- bare, unpassivated NiSi(010) (space group No. 62, Pnma setting, b shortest), surface Ni atom (bonded to 4 Si, and to O of the adsorbate; level with the adsorbate-free surface's top heavy atom) beside reacted O3 (split into O (on Si) and 2 × O (on Ni and Si)), adsorption density 0.89 nm⁻²: PBEsol ΔSCF on r²SCAN+rVV10 geometries (remark: its lab check passed, but had no case like this; the thin slab distorts; the surface is metastable, as it has a lower form; other products may be lower) core-level Ni 2p3/2 binding-energy shift (relative to the substrate's own line) -1.14 eV